First-principles data

Formula, Space group, Case, Method, Remark, net magnetization [μ_B/atom], experiment
B2 Fe1 Os2 Zr1, "Cmmm, orthorhombic", parallel spin configuration, hybrid DFT (HSE06), -, 0.4, -
Ge2 Nb3 Si1 V3, "P-62m, hexagonal", ferromagnetic order, DFT (PBEsol), -, 0.3, -
Ti2CrPt9, P4/mmm, -3% biaxial strain in the (110) plane, DFT (r2SCAN), -, 0.3, -
Fe1 Pd6 Pt1, "P4/mmm, tetragonal", -, OFR2, -, 0.7, -
Co1 Ir2 Zr4, "R-3m, rhombohedral", (0001) plane strained biaxially by +2%, DFT (PBEsol), -, 0.1, -
Ag8 Co1, "I4/mmm, tetragonal", -, vdW-DF-cx, -, 0.2, -
Fe2 Mn1 Ni4 Pt1, "P4/mmm, tetragonal", -, hybrid DFT (HSE06), -, 1.7, -
Co2 Cu3 Fe3, "Pm, monoclinic", -, DFT (PBEsol), -, 1.3, -
Cr1 F6 Hg1, "R-3, rhombohedral", -, optPBE-vdW, -, 0.2, -
Cs2 I6 Np1, "Fm-3m, cubic", -, sX-LDA, -, 0.3, -
Br2 Cl4 Cs1 Ir1 Rb1, "I-4m2, tetragonal", (001) plane strained biaxially by +3.6%, DFT (PBEsol), -, 0.1, -
Cu4 Mn1 Se1 Te3, "Cm, monoclinic", -, DFT (r2SCAN), -, 0.4, -
Co10 Ta5 V1, "Immm, orthorhombic", "+3% equibiaxial strain in (001), other strain components zero", hybrid DFT (HSE06), -, 0.9, -
Cs2 F6 Fe1 Na1, "Fm-3m, cubic", -, DFT (PBEsol), -, 0.5, -
ordered Fe3Sn0.5Si0.5, "P4/mmm, tetragonal", uniaxial strain ε = +2.4% along [110], DFT (r2SCAN), -, 1.7, -
Co2 Fe3 Mn1 Ni2, "Amm2, orthorhombic", at a pressure of 15 GPa, SOGGA11, -, 0.9, -
LiFeHfSnO6, R3, -, DFT (PBEsol), not the ground state, 0.5, -
ZnV2O4, I41/amd, +2% biaxial strain in the (001) plane, DFT (PBEsol), -, 0.0, -
alpha-cobalt, "P63/mmc, hexagonal", -, HISS, -, 2.0, saturation moment per atom 1.715 μB (extrapolated to 0 K)
Al6 Os1 Re1 U4, "P-3m1, trigonal", uniaxial strain ε = +3% along [0001], DFT (PBEsol), -, 0.7, -
Cr1 Fe2 Si3, "Cmmm, orthorhombic", -, HSE12s, -, 1.1, -
Au1 Cs1 Te3 U1, "Cmcm, orthorhombic", -, PBEsol+SOC, -, 0.3, -
gamma′-TiCo3, -, (110) plane strained biaxially by -1.5%, DFT (LDA), -, 0.0, -
U2RuGa8, P4/mmm, +1.6% uniaxial strain along [001], DFT (PBEsol), not the ground state; doubtful, 0.3, -